Calculated properties

Formula & Symmetry & System & Theory & Remark & Result \\
\hline
amorphous In-Ga-Zn oxide (In:Ga:Zn = 3:1:2) & - & In atom (bonded to 6 O at 2.08 to 2.32 Å), defect-free, quenched sample 4 & HSE06 on r²SCAN geometries & such values missed their lab check, which had only other elements; a learned potential made the glass & ¹¹⁵In C_Q -158 MHz \\
Re(0001) with a terrace O density of 3.8 per nm² & - & etch step *ReO + *O → ReO2(g) (the Re is an adatom, and takes O from the terrace), 1.05 nm^2 surface supercell & RPBE//r²SCAN+rVV10 & not checked against measurements & reaction energy to the adsorbed products, before desorption 0.27 eV; E(adsorbed product, lowest form found) − E(reactant state) -0.24 eV \\
bixbyite In2O3 & Ia-3 & interstitial F & r²SCAN with HSE06 band edges + a polaron self-interaction correction & a lower state may be missing & zero-phonon line for electron capture in charge state 0 1.49 eV; E_rel (e⁻ capture at q = 0) 1.32 eV; mean energy of the phonons coupled to electron capture by a center of charge 0 40 meV; Huang–Rhys factor (lower bound) for electron capture in the 0 charge state 32.7; classical barrier for nonradiative electron capture in the 0 charge state 0.01 eV \\
bilayer of MoSSe (Se-Mo-S from the bottom) on MoSe2 in AbA AbA stacking & - & site order bottom to top, uppercase = anion, coherently strained layers & rev-vdW-DF2 & not checked against measurements; sensitive to the choice of valence shells & energy relative to AbA BcB stacking 71.40 meV per unit cell; distance from the top atomic plane of the lower layer to the bottom atomic plane of the upper layer 3.794 angstrom \\
β-ZrF4 (100) facet & - & top Zr atom (originally bonded to 6 F) carrying 1 py (py = pyridine), 1.54 nm^2 surface supercell & r²SCAN+rVV10 & - & atomic charge of Zr from Bader analysis 2.87 e; total Bader charge of the ligands 0.17 e; outward atomic displacement of Zr 0.06 angstrom; shortest Zr-surface bond distance, d_min 2.07 angstrom; number of remaining Zr–surface bonds 5 \\
Mg segregant at the O-terminated Rh(111)/SiO2(0001) coincidence interface (SiO2 as α-quartz) & - & solute coverage 1 atom per 0.81 nm², 13:4 coincidence cell, 13.9° rotation, SiO2 strained -1.5% and -1.5% & r2SCAN & not checked against measurements; an idealized interface, with no sites tried inside the SiO2; a lower, rearranged form isn't counted; the host has moments that may be an artifact; the fracture surfaces are metastable; the bare oxygen-rich face may have a lower form & surface segregation energy, substitutional solute in bulk Rh to the Rh fracture surface, negative if bound -1.52 eV \\
the reaction CH3CNCH* → CH2CNCH* + H* on Al/Ir-terminated IrAl(110) & - & - & harmonic transition-state theory on RPBE//rev-vdW-DF2 & - & log10 of the forward rate constant in s⁻¹ at 200 °C -0.4; log10 of the forward rate constant in s⁻¹ at 300 °C 1.8; log10 of the forward rate constant in s⁻¹ at 400 °C 3.4; lg(k_rev/s⁻¹) at 300 °C, site-normalised, unit coverages 5.2 \\
transition state for diffusion of H into the stepped Mo(321) surface & - & weakest-bound atom of a 14.4 atoms/nm² H adlayer (8 per supercell), between its preferred adsorption site and its preferred subsurface site in the top 2.15 Å, others still adsorbed & rev-vdW-DF2 & - & maximal host-lattice displacement u_max produced jointly by all H atoms in the cell 0.22 angstrom; substrate distortion energy E_dist per cell from all hydrogen atoms combined 0.70 eV \\
bare (100) face of TiN & - & reaction CF3C2H4SH → C3H4F3S* + H* (by C-H scission, with the H going to the surface's N), lateral cell area 1.16 nm², under 10 Pa of gas & transition-state theory on rev-vdW-DF2//r²SCAN+rVV10 & this method missed its lab check on sticking probabilities; the product can fall back, so it assumes a further step that takes 1 s; with estimated vibrations & log10 of the site-normalized net reaction rate in s⁻¹ at 150 °C, with competing channels neglected -12.8; log10 of the site-normalized net reaction rate in s⁻¹ at 250 °C, with competing channels neglected -13.1; log10 of the site-normalized net reaction rate in s⁻¹ at 350 °C, with competing channels neglected -13.2; log10 of the site-normalized net reaction rate in s⁻¹ at 450 °C, with competing channels neglected -13.3 \\
atomic H adsorbed on a-Ta2O5 with 4.7 OH nm⁻² & - & surface coverage 0.79 /nm² & ωB97M-V//r²SCAN+rVV10 & not checked against measurements; one small patch, and a learned potential made the glass; the surface is metastable, as it has a lower form & E_ad (negative values indicate attraction to the surface) -1.74 eV; E_ads (vs. ½ H2) 0.62 eV \\
α-quartz silicon dioxide & P3221, no. 154 & substitutional arsenic impurity at the oxygen site (As_O), using elemental reference phases for the atomic chemical potentials & HSE06 & not checked against measurements & defect formation energy at mid-gap 7.17 eV; equilibrium charge state for a mid-gap Fermi level 0.00 e; formation energy at the VBM for charge state +4 0.67 eV; formation energy at the VBM for charge state +3 1.18 eV; formation energy at the VBM for charge state +2 2.42 eV; formation energy at the VBM for charge state +1 4.62 eV \\
oxygen vacancy near the a-Al2O3/a-InGaZn4O7 interface & - & mixed In/Zn coordination (2 In, 2 Zn), 1.4 Å inside a-InGaZn4O7 from interface 2 & r2SCAN & one site in one model; not converged with the cell's size; a lower structure may be missing; the same calculation in HSE06 missed its lab check & effective correlation energy U_eff at charge state +1 -0.58 eV \\